Simulation summary

| compound | symmetry | case | theory | remark | result |
|---|---|---|---|---|---|
| AgCd2AlS4 | Aem2 | - | DFT-HSE06 | - | energy per atom referenced to the I$\bar{4}$2m atomic arrangement 42.34 meV atom⁻¹ |
| RbLiH$_{2}$Br$_{2}$Cl$_{2}$ | No. 1 | - | PET-MAD-S 1.6 (machine-learned potential) | - | ΔH$_{f}$ -1.3 eV atom⁻¹ |
| BaRu$_{2}$BiP | No. 107 | - | PET-OMAD-S (machine-learned potential) | - | lowest optical phonon frequency at Γ (imaginary shown as negative) 91.27 cm⁻¹ |
| Cd3ZnSeTe3 | P3m1 | - | MS2 | - | ΔH$_{f}$ -0.4 eV atom⁻¹ |
| CdHgBeTe$_{3}$ | No. 107 | P = 1 GPa | BLYP | - | D(E) averaged from about 0.2 eV below to about 0.2 eV above E$_{F}$ 0.400 states/eV per atom |
| Hg$_{3}$Zn$_{3}$SSe$_{5}$ | No. 156 | (0001) in-plane biaxial strain of +3.6%, no out-of-plane cell relaxation | HSE12s | - | calculated bandgap 0.6 eV |
| Al$_{5}$Te$_{6}$ | No. 12 | - | HSE12s | - | D(E) averaged from about 0.4 eV below to about 0.4 eV above E$_{F}$ 0.249 states/eV per atom |
| C5H8Cl8Nb2O5 | P21/c | - | rVV10 | - | bulk modulus K 12 GPa |
| CrB-type NbB | Cmcm | +3% biaxial strain in the (010) plane | AM05 | - | optical reflectivity at a wavelength of 589 nm 51.81 %; real refractive index (589 nm) 3.194; extinction coefficient κ (λ = 589 nm) 2.987; real refractive index (193 nm) 1.804; extinction coefficient κ (λ = 193 nm) 2.367 |
| CoAu5 | P4/mmm | -0.75% biaxial strain in the (001) plane | DFT-PBEsol | - | total energy per atom referenced to zero strain 0.780 meV atom⁻¹; average in-plane stress (tensile positive) -1.004 GPa |
| ordered Hf$_{0.25}$Zr$_{0.75}$S$_{2}$ | No. 115 | - | DFT-r2SCAN | - | V/N 21 Å³ per atom |
| ordered Hf$_{0.5}$Zr$_{0.5}$O$_{2}$ | No. 88 | - | DFT (LDA) | doubtful: it includes the strain energy of another functional's geometry | ΔH$_{f}$ -3.9 eV atom⁻¹ |
| CaCu2Sn2 | Cmcm | - | DFT-HSE06 | doubtful: it includes the strain energy of another functional's geometry | total-energy difference E − E_C2/m 39.97 meV atom⁻¹ |
| Pb$_{3}$SeTe$_{2}$ | No. 139 | - | DFT (LDA) | - | energy at which optical absorption first reaches 10 per micrometre 1.172 eV; optical reflectivity at a wavelength of 589 nm 70.15 %; real refractive index (589 nm) 5.271; extinction coefficient κ (λ = 589 nm) 5.595; real refractive index (193 nm) 1.347; extinction coefficient κ (λ = 193 nm) 1.557 |
| Cd2TlAlCl4 | Cm | - | DFT-r2SCAN | - | average distance from the Cd site to its 3 nearest neighbors 3.019 Å |
| MnNi$_{3}$ | No. 139 | - | DFT-HSE06 | doubtful: it includes the strain energy of another functional's geometry | ΔH$_{f}$ -0.2 eV atom⁻¹ |
| C$_{10}$H$_{8}$I$_{2}$N$_{2}$Pt | No. 15 | - | r²SCAN+rVV10 | doubtful | m$_{h}$* (harmonic average over directions) 2.844 m_0 |
| PdCuSn$_{4}$ | No. 123 | - | DFT-HSE06 | - | calculated bandgap 0.0 eV |
| Hg$_{2}$Pb$_{3}$S$_{3}$Se$_{2}$ | No. 44 | - | PET-OMat-S (machine-learned potential) | without LO-TO splitting | highest-frequency Γ mode without LO–TO splitting 214 cm⁻¹ |
| In3BP4 | Amm2 | - | DFT-HSE06 | - | calculated bandgap 0.7 eV |
| TiCo4Ge3 | I4/mmm | - | PET-OMat-S (machine-learned potential) | - | bulk modulus K 158 GPa |
| AgInS$_{2}$O$_{8}$ | No. 12 | - | r²SCAN0 | - | calculated smallest direct gap 5.604 eV; median energy of optical transitions 14.71 eV |
| CaO2 | Fm-3m | - | MACE-MPA-0 (machine-learned potential) | - | V/N 14 Å³ per atom |
| VRuCoPd | Pmmm | - | DFT-PBEsol | - | V/N 13 Å³ per atom |
| orthoenstatite-type magnesium metagermanate | - | (001) biaxial strain, ε = -2.25% | rigid-ion Morse (force field) | - | total energy per atom referenced to zero strain 6.882 meV atom⁻¹; average in-plane stress (tensile positive) -4.298 GPa |
| C$_{6}$H$_{9}$N$_{3}$S$_{2}$ | No. 4 | (001) biaxial strain, ε = +3% | HSE06+D3(BJ) | - | calculated smallest direct gap 2.938 eV; total energy per atom referenced to zero strain 0.890 meV atom⁻¹; average in-plane stress (tensile positive) 0.320 GPa |
| δ-titanium hydride | No. 225 | [110] axis strained uniaxially by +1% | PET-MAD-S 1.6 (machine-learned potential) | - | total energy per atom referenced to zero strain 0.167 meV atom⁻¹; uniaxial stress (tension positive) 0.764 GPa |
| Ag$_{3}$PSe$_{4}$ | No. 31 | (001) in-plane biaxial strain of +3%, no out-of-plane cell relaxation | optB88-vdW | - | calculated smallest direct gap 0.490 eV |
| NbCoNiAl | No. 216 | - | SOGGA11 | - | ΔH$_{f}$ -0.4 eV atom⁻¹ |
| Y4N2STe2 | C2/m | - | DFT-r2SCAN | - | effective mass of electrons 0.63 m_0 |
| Ba2IrO4 | I4/mmm | -2% biaxial strain in the (001) plane | DFT-r2SCAN | - | D(E) averaged from about 0.2 eV below to about 0.2 eV above E$_{F}$ 0.480 states/eV per atom; total energy per atom referenced to zero strain 13.71 meV atom⁻¹; average in-plane stress (tensile positive) -7.208 GPa |
| Au$_{2}$Co$_{2}$TeO$_{6}$ | No. 12 | - | DFT-PBEsol | - | V/N 13 Å³ per atom |